{"compound": "BaPbSO5", "space_group": "No. 8", "method": "DFT-PBEsol", "remark": "doubtful: it includes the strain energy of another functional's geometry", "mixing enthalpy with respect to C2/m Pb2SO5 and C2/m Ba2SO5 [meV per atom]": -40.44}